Calculated properties

trigonal RbAg$_{2}$TlSe$_{2}$ (P-3m1) by PET-OMat-S (machine-learned potential) -> enthalpy of formation -0.48 eV atom⁻¹
monoclinic FrAgSnCl$_{2}$F$_{4}$ (C2) by HSE -> theoretical direct band gap 4.376 eV
monoclinic HgZn$_{2}$Te$_{3}$ (Cm), Cm configuration by HSE -> enthalpy of formation -0.49 eV atom⁻¹
tetragonal Mn$_{4}$Fe (I4/m) by r²SCAN -> enthalpy of formation 0.40 eV atom⁻¹
TaW4MoN6 (P-6m2), +1.5% biaxial strain in the (11-20) plane by PET-MAD-S 1.6 (machine-learned potential) -> atomic volume 10.4 Å3/atom
monoclinic CaNa$_{2}$I$_{4}$ (C2/m) by r²SCAN (remark: doubtful) -> harmonic mean of the directional hole effective masses 1.097 m₀
tetragonal CsLi$_{2}$Br$_{3}$ (P-4m2) by DFT-LDA -> softest optical mode frequency at q = 0 (negative if unstable) 50.79 cm⁻¹
trigonal Ti$_{2}$CoNi$_{2}$Si$_{4}$ (P-3m1) by r²SCAN -> lattice parameter a 3.869 Å, c 9.572 Å, ρ 5.144 g/cm^3, avg. NN distance r$_{NN}$ 2.344 Å
trigonal RaMgSbH (P3m1) by SCAN+rVV10 -> average electron effective mass 0.28 m₀
trigonal In$_{2}$GeSTe$_{2}$ (P3m1) by PET-MAD-S 1.6 (machine-learned potential) -> enthalpy of formation -0.31 eV atom⁻¹
hexagonal Mg$_{7}$Ga (P-6m2) by r²SCAN -> theoretical bandgap energy 0.00 eV
cubic UCu$_{5}$ (F-43m) by r²SCAN-L -> enthalpy of formation 0.11 eV atom⁻¹
Hf3CrAl2C2 (P3m1) by GGA-PBEsol -> atomic volume 14.9 Å3/atom
tetragonal carbon disulfide (P4$_{2}$/mnm) by r²SCAN0 -> theoretical bandgap energy 5.00 eV
monoclinic Ba$_{2}$Cu$_{2}$HfS$_{5}$ (C2/m) by GGA-PBEsol -> compression modulus 62 GPa
orthorhombic BaPbTi$_{2}$O$_{6}$ (Amm2), under 20 GPa pressure by PET-MAD-S 1.6 (machine-learned potential) -> atomic volume 11.3 Å3/atom
SnPbGe4Si10 (Amm2), +0.75% biaxial strain in the (010) plane by r²SCAN (remark: doubtful) -> average electron effective mass 0.24 m₀
Ba3Fe2GeO9 (P-3m1) by BLYP (remark: doubtful) -> density of electronic states g(E) within roughly 0.4 eV on either side of the Fermi level 0.210 states/eV per atom
cubic Ti$_{7}$FeN$_{2}$ (Fm-3m) by GGA-PBEsol (remark: not the ground state) -> density of electronic states g(E) within roughly 0.2 eV on either side of the Fermi level 0.877 states/eV per atom, electron spin polarization in an energy window around E$_{F}$ 18.29 %, modulus of rigidity (Hill average) 94.27 GPa, E$_{Hill}$ 239.7 GPa, stiffness matrix element C11 306.1 GPa, stiffness matrix element C12 108.6 GPa
Mg4LaAl3 (P4/mmm) by revTPSS -> density of electronic states g(E) within roughly 0.2 eV on either side of the Fermi level 0.392 states/eV per atom
tetragonal Fe$_{6}$GaTl (P4/mmm), (001) plane strained biaxially by +1.5% by HSE -> net spin moment 2.08 Bohr magnetons per atom
monoclinic Ni$_{2}$Pd$_{8}$Ga (C2/m) by BEEF-vdW -> density of electronic states g(E) within roughly 0.4 eV on either side of the Fermi level 1.180 states/eV per atom, electron spin polarization in an energy window around E$_{F}$ -37.87 %, largest local spin magnetic moment μ$_{spin}$ 0.806 Bohr magnetons
rhombohedral Cs$_{2}$Rb$_{2}$KCuAs$_{2}$ (R-3m) by HSE -> atomic volume 36.6 Å3/atom
tetragonal Ta$_{2}$Cr$_{3}$ (I4/mmm) by MS-B86bl (remark: doubtful: it includes the strain energy of another functional's geometry) -> enthalpy of formation 0.07 eV atom⁻¹